La2Rh2AuSi3 (space group Amm2) by DFT-r2SCAN → average Bader charge of La 1.59 e, average Bader charge of Rh -0.94 e, average Bader charge of Au -1.31 e, average Bader charge of Si 0.01 e
C12H17NO4S (space group P21) by r²SCAN+rVV10 → N 2p PDOS per atom integrated over occupied states 3.9, barycentre of the filled part of the N 2p band referenced to the valence band edge E_v -7.38 eV, S 3p PDOS per atom integrated over occupied states 4.3, barycentre of the filled part of the S 3p band referenced to the valence band edge E_v -2.15 eV
Tl3TbY2Te6 (space group C2/m) by DFT-HSE06 (remark: 4f levels left out) → calculated E_gap 0.98 eV
C3H10ClN3S (space group P-1) by r²SCAN + SOC → spin splitting of the valence band 0.00 meV, valence-band spin-splitting coefficient α 0.00 eV Å, CB spin splitting 0.00 meV, spin-splitting parameter α of the conduction band 0.00 eV Å
PbCd(BO3)2 (space group R-3) by DFT-r2SCAN → electron effective mass for density of states calculations 0.57 m₀, 300 K effective density of conduction-band states N_C 1.1e+19 cm⁻³, energy separation to the next conduction band 4.05 eV, hole effective mass 1.6 m₀, m_dh* 5.1 m₀, effective density of states in the valence band at 300 K 2.9e+20 cm⁻³
CrCoGe (space group P63/mmc) by DFT-r2SCAN → interband contribution to ε_2 at 0.5 eV 34, interband contribution to ε_2 at 0.75 eV 32, interband contribution to ε_2 at 1 eV 27, interband contribution to ε_2 at 1.25 eV 32, interband contribution to ε_2 at 1.5 eV 23, interband contribution to ε_2 at 2 eV 15
La3Zn2Al7 (space group R-3m) by DFT-r2SCAN → Fermi-level density of states 0.27 per eV per atom
La3Ru3Al (space group Cmcm) by DFT-r2SCAN → interband contribution to ε_2 at 0.5 eV 48, interband contribution to ε_2 at 0.75 eV 42, interband contribution to ε_2 at 1 eV 45, interband contribution to ε_2 at 1.25 eV 37, interband contribution to ε_2 at 1.5 eV 31, interband contribution to ε_2 at 2 eV 28
Li4Mn3Ti3Sn2O16 (space group Cm) by r²SCAN+U → average Bader charge of Li 0.90 e, average Bader charge of Mn 1.72 e, average Bader charge of Ti 2.37 e, average Bader charge of Sn 2.56 e, average Bader charge of O -1.31 e
Li2CaZrF8 (space group I-4) by DFT-r2SCAN → r2SCAN band gap before spin-orbit correction 6.95 eV
NpOCl2 (space group Immm) by r²SCAN+rVV10 shifted to the HSE06 gap → zero-frequency electronic refractive index 1.90, optical permittivity ε_opt 3.61, n(589 nm) 1.94, Δn(λ → ∞) 0.183, 589 nm birefringence 0.199, V_d 30
V2MoCr8 (space group C2/m) by DFT-r2SCAN → bulk modulus 119 GPa
CaRh2In5 (space group Immm) by DFT-r2SCAN → unscreened Drude plasma energy 4.31 eV, minimum unscreened plasma energy over polarizations 3.77 eV, lowest plasmon frequency 12.19 eV, localized surface plasmon resonance quality factor −ε_1/ε_2 at 633 nm 0.40, opaque-surface solar absorptance α_sol 38 %, visible light transmittance of a 10 nm film 29 %
La2Pd4PtSn3 (space group P-4m2) by DFT-r2SCAN → mean La Bader volume 22.7 Å3, mean Pd Bader volume 21.5 Å3, mean Pt Bader volume 23.3 Å3, mean Sn Bader volume 21.6 Å3
GaSeBr7 (space group Pc) by r²SCAN+rVV10 → closest Ga–Br contact distance 2.33 Å, closest Se–Br contact distance 2.34 Å
KOsBr6 (space group R-3m) by r²SCAN+rVV10 shifted to the HSE06 gap → calculated excess of the optical onset over the energy gap 0.26 eV, direct optical absorption onset E_onset at 10 μm⁻¹ 1.79 eV, direct-transition absorption coefficient α(589 nm) 30 per μm, photovoltaic efficiency limit of a 0.5 μm film from direct optical transitions 25.1 %
InSe3 (space group P1) by DFT-HSE06 → calculated E_gap 1.72 eV
GeSi2As3 (space group C2/m) by r²SCAN+rVV10 → C11 37.6 GPa, C12 24.8 GPa, C13 18.8 GPa, C22 147 GPa, C23 12.8 GPa, C33 96.8 GPa
YPd2F11 (space group I4/mcm) by DFT-r2SCAN → electron effective mass m* 1.40 m₀
Y6C2Bi3 (space group I4/mmm) by r²SCAN+rVV10 → Y 4d partial density of states at the Fermi level per eV per Y atom 0.47, C 2p partial density of states at the Fermi level per eV per C atom 0.084, Bi 6s partial density of states at the Fermi level per eV per Bi atom 0.007, Bi 6p partial density of states at the Fermi level per eV per Bi atom 0.088
C4H12N2O8SeU (space group C2/m) by r²SCAN+rVV10 → ΔH_f -0.76 eV per atom
Pb2MnSnBr8 (space group P2/m) by r²SCAN+U+rVV10 → magnetization M 0.00 Bohr magnetons per atom
BaAg2Se2 (space group I4/mmm) by r²SCAN+rVV10 → bulk modulus divided by modulus of rigidity 2.47, speed of sound (longitudinal) 3.55 km/s, S-wave velocity V_S 1.82 km/s, mean acoustic wave velocity 2.04 km/s, Θ_D 209 K, κ_L,min 0.47 W/(m·K)
Eu2O2Te (space group I4/mmm) by DFT-r2SCAN → λ_dip (reflectance) 610 nm, reflectance at the dip minimum 5 %